First-principles data

H interstitial defect in amorphous InGaZnO4, cooling rate = 270 K/ps, mean of 6 sites, metal coordination of the hydroxyl O: 1 In + 2 Zn by HSE (remark: a learned potential made the glass; not checked against measurements) -> lowest single-hop barrier for proton transfer to another O, charge +1 0.91 eV
chlorine incorporated in place of oxygen in an amorphous In-Zn-O network (In-to-Zn ratio of 1 to 2), mean value over the sites by HSE (remark: a learned potential made the glass; not checked against measurements; a lower hop is often missed; one hop doesn't show how mobile it is) -> lowest single-hop migration barrier of Cl, charge +1 1.94 eV
interstitial Cl in amorphous In-Zn oxide (In:Zn = 1:1), mean over sites by HSE06 (relaxed in HSE06) (remark: a learned potential made the glass; not checked against measurements; a lower hop is often missed; one hop doesn't show how mobile it is) -> lowest single-hop migration barrier of Cl, charge -1 1.46 eV
F_i defect in amorphous In-Ga-Zn oxide, cation ratio In:Ga:Zn = 10:1:1, mean value over the sites by HSE06 (relaxed in HSE06) (remark: a learned potential made the glass; not checked against measurements; a lower hop is often missed; one hop doesn't show how mobile it is; the sites that gave a value needn't be typical) -> lowest single-hop migration barrier of F, charge -1 1.16 eV
fluorine interstitial defect in a-In-Ga-O, In/Ga = 1/2, mean value over the sites by HSE (remark: a learned potential made the glass; not checked against measurements; a lower hop is often missed; one hop doesn't show how mobile it is) -> lowest single-hop migration barrier of F, charge -1 1.08 eV
chlorine interstitial defect in a-In-Zn-O, In/Zn = 5/1, mean value over the sites by HISS (remark: a learned potential made the glass; not checked against measurements; a lower hop is often missed; one hop doesn't show how mobile it is) -> lowest single-hop migration barrier of Cl, charge -1 1.35 eV
H_i defect in amorphous In-Ga-Zn oxide, cation ratio In:Ga:Zn = 1:1:2, mean over 8 sites with 1 Ga and 1 Zn nearby by HSE (remark: a learned potential made the glass; not checked against measurements; in r2SCAN it would probably ionise first at some sites) -> minimum single-hop migration barrier of H among metal sites, q = -1 0.66 eV
oxygen vacancy in amorphous Sn–Zn–O (Sn:Zn = 1:1), mean over 12 sampled sites, local environment of O: 2 Sn + 1 Zn by HSE (remark: a learned potential made the glass; not checked against measurements) -> lowest single-hop vacancy migration barrier, charge +2 0.50 eV